DFT results

rev-vdW-DF2 run on (111) face of bare copper, ordered monolayer of the carboxylic acid C13H26O2 (R-COOH → RCOO* + ½ H2, R = dodecyl), surface density 5.21 molecules per nm², 2 in each cell (remark: this kind of calculation missed its lab check) finished: monolayer height, measured from the uncoated surface's highest atom to the molecules' highest atom with H omitted = 16.5 angstrom